Simulation summary

* RbLiSnCl6 (P312), (11-20) surface, 13.0 Å film: PBEsol+D3(BJ) ionization potential 6.02 eV
* CdI2, atomically thin sheet: LDA ionization potential 6.39 eV
* α-Cu2BaS2(001) surface, 10.2 Å film: PBEsol ionization potential 2.71 eV
* TlAcSe2(10-10) surface (R-3m), 13.0 Å film: HSE06 ionization potential 4.88 eV
* AlIn3N2As2(010) surface (Cm), 7.3 Å film: PBEsol ionization potential 4.80 eV
* TiZnBaSe4(100) surface (P4/nbm), 12.2 Å film: HSE06 ionization potential 6.37 eV
* CaAl2Si2-type Mg2BaAs2(11-20) surface, 13.4 Å film: BLYP ionization potential 3.80 eV
* HgCd4S4Te(100) surface (Imm2), 4.2 Å film: PBEsol ionization potential 5.32 eV